Simulation summary

Compound	Space group	expt.	Theory	Remark	Formation energy per atom [eV per atom]
TlNb₄O₅F	P4/mmm, No. 123	-	WC	-	-2.19
Li₂BiH₅	I4/m, No. 87	-	SevenNet-l3i5+D3(BJ) (machine-learned potential)	doubtful: it relaxed to a cell whose proportions differ from the given one's by over 8%	0.18
InGaAlAs₃	Pmm2, No. 25	-	SCAN	doubtful: it includes the strain energy of another functional's geometry	-0.42
Cr₅FeSe₃Te₃	P3m1, No. 156	-	r²SCAN	doubtful: it includes the strain energy of another functional's geometry	-0.31
trisodium bismuthide	Fm3̄m, No. 225	Na3Bi (P63/mmc): formation enthalpy -190.5 kJ/mol	PET-MAD-S 1.6 (machine-learned potential)	-	-0.49
RuPtCu₂Al₈	C2, No. 5	-	r²SCAN	doubtful: it includes the strain energy of another functional's geometry	-0.38
InCuH₂O₂	C2, No. 5	-	WC	doubtful: it includes the strain energy of another functional's geometry	-0.67
Cd3HgS3Se	Pm	-	GGA-PBE	doubtful: it includes the strain energy of another functional's geometry	-0.50
GeSi₁₁	C2, No. 5	-	r²SCAN	-	0.00
Zr₃TiSe₈	Pmm2, No. 25	-	r²SCAN	-	-1.38
W₂Re₂SSe₇	Pm, No. 6	-	r2SCAN+D3(BJ)	-	-0.43
ZnGa2SiO6	P4/mmm	-	r²SCAN	-	-1.11
TaSiC2	R3m	-	PET-OMAD-S (machine-learned potential)	-	0.06
TiSn3Se8	R-3m	-	GGA-PBEsol	-	-0.49
ScTaFe₃Pt₃	P4̄m2, No. 115	-	GGA-PBE	-	-0.54
W₃GeO₈	Pmmm, No. 47	-	r2SCAN+rVV10	doubtful: it includes the strain energy of another functional's geometry	-1.95